α-AlF3(11-20), reaction Al(acac)2* + F* → Al vacancy + AlF(acac)2(g) at a top Al atom (originally bonded to 5 F), 1.39 nm² cell
functional: HSE06-D3(BJ)//r2SCAN+rVV10
remark: not checked against measurements; a state may be metastable
ΔE_des of the etch product: 4.67 eV

non-crystalline Al₂O₃ with 7.2 F atoms per square nanometre, reaction Al(OCH3)* + 2 F* → Al vacancy + AlF2(OCH3)(g) at a top Al atom (originally bonded to 2 O and 2 F), cell area 1.11 nm²
functional: r2SCAN+rVV10
remark: not checked against measurements; one patch of a glass that a learned potential made; the surface is metastable, as it has a lower form
ΔE_des of the etch product: 3.72 eV

uncovered amorphous HfO₂ surface, reaction Hf(OCH3)4* + 4 H* (on O) → Hf vacancy holding 4 H + Hf(OCH3)4(g) at a top Hf atom (originally bonded to 5 O), cell area 1.19 nm²
functional: r2SCAN+rVV10
remark: not checked against measurements; a state may be metastable; one patch of a glass that a learned potential made
ΔE_des of the etch product: 3.66 eV